Computed values

formula  symmetry  method  remark  D(E) averaged from about 0.4 eV below to about 0.4 eV above E_F [states/eV per atom]
orthorhombic hafnium zirconium niobium oxide (Hf2ZrNbO8)  Pmm2  PBEsol+SOC  doubtful  0.247